Computed values

Crystal, Symmetry, Method, Formation energy [eV per atom]
Ti3SnO8, P2, r²SCAN+U+rVV10, -3.0
barium superoxide, C2/c, DFT-r2SCAN, -1.2
Cu(AsF6)F, Imma, r²SCAN+U, -2.2
LiCaPaF8, Pmmm, DFT-r2SCAN, -3.9
AgZnGaS3, Cm, r²SCAN+rVV10, -0.7
Ti2V2Co, I4/mmm, DFT-r2SCAN, -0.2
Sn5S6, C2/m, r²SCAN+rVV10, -0.4
C4H2O2SCl2, C2/c, r²SCAN+D4, -0.2
LiVMoO6, Cm, DFT-r2SCAN, -2.3
MgVF5, C2/c, r²SCAN+U, -3.4
RbSrBr3, Cmcm, r²SCAN+rVV10, -2.3
Ti3Co4Cu, R-3m, DFT-PBEsol, -0.4
TiNb2C2, C2/c, DFT-r2SCAN, -0.7
InV3O9, C2/c, r²SCAN+U, -2.3
Hg3BeSe4, I-42m, r²SCAN+rVV10, -0.4
Ra2Cu2O5, Pna21, r²SCAN+U+rVV10, -1.7